Simulation summary

| Compound | Symmetry | Case | Method | Calculated largest gap near EF [eV] | Calculated energy gap between occupied and unoccupied states [eV] |
|---|---|---|---|---|---|
| Al5Ga3P5As3 | Cm | Cd_Ga center (site 3 of 3), 1 in every 6 substituted | DFT-HSE06 | 1.337 | 0.000 |
| caesium carbonate (Cs2CO3) | P21/c | - | DD-r²SCANH | 7.367 | 7.367 |
| Cd8GaP15 | P1 | - | optB86b-vdW | 0.376 | 0.376 |
| Sn2TiZr2Se10 | C2/m | V_Se[0] center (next to 2 Ti and 1 Zr), supercell size: 30 atoms | r²SCAN+rVV10 | 0.764 | 0.027 |